{"formula": "Ir(111) with a quarter monolayer of O adsorbed at fcc hollows in a (2×2) pattern", "case": "surface Ir atom (bonded to H, O and 9 Ir; 1.2 Å below the adsorbate-free surface's top heavy atom) beside reacted B2H6 (split into B2H4 (on Ir and O) and 2 × H (on Ir)), at a coverage of 0.98/nm²", "xc": "r2SCAN+rVV10", "remark": "other products may be lower", "Ir–H bond length [Å]": 1.80, "Ir–O bond length [Å]": 2.06, "length of the shortest iridium–iridium bond [Å]": 2.65, "longest Ir–Ir bond length [Å]": 2.81}